Calculated properties

Q: What does DFT (r2SCAN) give for an ordered alloy formed by replacing 1 out of every 16 Si atoms with Pb in silicon (Si) (Fd$\bar{3}$m, No. 227) (cell formula Si$_{15}$Pb, SG F$\bar{4}$3m, charge 0, tensile axis [111], other σ$_{ij}$ = 0)?
A: The interatomic distance for the most elongated Si–Si neighbor pair under 0% tensile strain is 2.397 angstrom, the interatomic distance for the most elongated Si–Si neighbor pair under 1% tensile strain is 2.414 angstrom, the interatomic distance for the most elongated Si–Si neighbor pair under 2.5% tensile strain is 2.442 angstrom, the interatomic distance for the most elongated Si–Si neighbor pair under 5% tensile strain is 2.494 angstrom, the interatomic distance for the most elongated Si–Si neighbor pair under 7.5% tensile strain is 2.553 angstrom and the interatomic distance for the most elongated Si–Si neighbor pair under 10% tensile strain is 2.621 angstrom.